r2SCAN meta-GGA run on Ca2Rh3Sb in R-3m, (0001) surface finished: E_surf = 1.21 J m-2